First-principles data

Sn3U (Pm-3m)
functional: HSE06
remark: not the ground state
mean density of states in a window of roughly ±0.2 eV centred on EF: 0.629 states/eV per atom

In3Mg4 (P63/m), (0001) face, 5.3 Å thick
functional: LDA
remark: doubtful
work function φ: 3.71 eV

Nb12TiTa2 (I4/m)
functional: PBEsol
calculated VBM–CBM gap: 0.00 eV

Cu2Sb2S5, Sn substituting for Sb in a sheet, sublattice concentration 1/8
functional: LDA
remark: doubtful: the cells may differ in a second way, such as a distortion that only some of them made, so their differences needn't come from the stated change
mean density of states in a window of roughly ±0.4 eV centred on EF: 0.519 states/eV per atom

BeRbF3 (P212121), (001) face, 12.5 Å thick
functional: r2SCAN+D3(BJ)
specific surface energy: 0.23 J m⁻²

Na6TeSeH2 (Fm-3m)
functional: r2SCAN
polycrystalline P-wave velocity: 4.406 km s⁻¹
transverse acoustic velocity vT in polycrystalline form: 2.739 km s⁻¹
Debye temperature from elastic wave velocities: 333.0 K

Ga3In2AsSb4 (R3m)
functional: r2SCAN+D3(BJ)
remark: doubtful: it includes the strain energy of another functional's geometry
E_f: -0.23 eV atom⁻¹

WTaS2Se2 (Cm), free-standing 2D crystal, 3 layers thick
functional: LDA
calculated VBM–CBM gap: 0.00 eV

Zn2AuLa3 (P4/mmm), (110) face, 10.5 Å thick
functional: HISS
calculated VBM–CBM gap: 0.00 eV

NiBaSi (P4/nmm), (101) face, 11.1 Å thick
functional: PBEsol
specific surface energy: 0.76 J m⁻²

Pb2Sn2Au2Sr3 (Cm)
functional: r2SCAN
polycrystalline P-wave velocity: 2.989 km s⁻¹
transverse acoustic velocity vT in polycrystalline form: 1.606 km s⁻¹
Debye temperature from elastic wave velocities: 172.3 K

TiHf2Zr3GeSi2 (Amm2)
functional: PBEsol+DMFT
largest local d moment surviving at long times in the paramagnet: 0.096 Bohr magnetons
largest instantaneous d-electron local moment: 1.628 Bohr magnetons
quasiparticle mass enhancement factor m*/mb: 1.040

Rh8Cr (I4/mmm), (100) face, 8.0 Å thick
functional: r2SCAN
mean density of states in a window of roughly ±0.2 eV centred on EF: 1.170 states/eV per atom

Sn2InY2 (P4/mbm)
functional: optB86b-vdW
mean density of states in a window of roughly ±0.4 eV centred on EF: 0.499 states/eV per atom

W2VSi6 (Immm)
functional: PET-OMat-S (machine-learned potential)
lowest zone-centre optic mode frequency (negative when imaginary): 135.2 cm^-1

InHfSc2 (P4/mmm), (110) face, 4.6 Å thick
functional: HSE06
work function φ: 3.70 eV

In2STe2 (Fdd2), neutral Te vacancy defect, 30-atom host supercell, chemical potentials taken from the elemental phases
functional: r2SCAN
defect formation energy: 1.34 eV

PtPS (P213), (110) face, 8.2 Å thick
functional: MS-B86bl
calculated VBM–CBM gap: 0.00 eV

Cd3Mg3S2Se4 (Cm), neutral Se vacancy defect (site 4 of 4), supercell size: 36 atoms
functional: DD-RSH-CAM
calculated largest Eg near the Fermi energy: 3.106 eV
calculated HOMO-LUMO gap: 3.106 eV

In6Se3S2 (C2/m), neutral In vacancy defect (next to 3 S), 33-atom host supercell, chemical potentials taken from the elemental phases
functional: LDA
remark: doubtful: it includes the strain energy of another functional's geometry
defect formation energy: 0.74 eV

ZnAu2Mg4 (R-3m)
functional: HISS
mean density of states in a window of roughly ±0.4 eV centred on EF: 0.264 states/eV per atom

PtCuF6 (R-3), (10-10) face, 7.2 Å thick
functional: r2SCAN+rVV10
electron affinity: 8.33 eV

Ta2Sr4PN5 (P1), middle pair
functional: HSE12s
calculated largest Eg near the Fermi energy: 2.404 eV
calculated HOMO-LUMO gap: 2.404 eV

Co3Pt2Cu3 (Pmmm), Li substituting for Cu (next to 6 Co, 2 Cu and 4 Pt), 1 in 12
functional: r2SCAN
lattice parameter along the a axis: 3.767 Å
b: 3.762 Å
unit-cell edge length c: 7.096 Å
average distance from the dopant site to its 12 nearest neighbors: 2.615 Å
relative variation of the volume per atom: -0.054 %

Ga2InNi2 (P-3m1), (0001) face, 9.7 Å thick
functional: r2SCAN
work function φ: 4.66 eV

CrB4 (Pnnm), (001) surface, 8.5 Å film
functional: r2SCAN+rVV10
specific surface energy: 3.54 J m⁻²

MnFeCo2Ni4 (P4mm), neutral Fe vacancy, 32-atom cell
functional: optPBE-vdW
mean density of states in a window of roughly ±0.4 eV centred on EF: 1.261 states/eV per atom
electron spin polarization in an energy window around EF: -6.54 %
net μ_spin per cell: 38.89 Bohr magnetons
largest single-site spin moment (m_max): 2.870 Bohr magnetons

BiYO2F2 (P-4m2)
functional: PBE0-1/3
calculated largest Eg near the Fermi energy: 4.512 eV
calculated HOMO-LUMO gap: 4.512 eV

In3P2As (P63mc), (10-10) face, 10.9 Å thick
functional: PBEsol
specific surface energy: 0.54 J m⁻²

NbTa11 (C2/m), neutral Ta vacancy defect (site 2 of 5), 36-atom host supercell, Ta-rich regime
functional: PBEsol
defect formation energy: 3.28 eV

ZnCaBa, (110)-oriented slab, thickness ~11 Å, La replacing the outermost Ba atoms
functional: HSE06
calculated VBM–CBM gap: 0.00 eV

Nb2W2O11 (R-3m), sheet, 1 layer
functional: HSE06+D3
electron affinity: 6.29 eV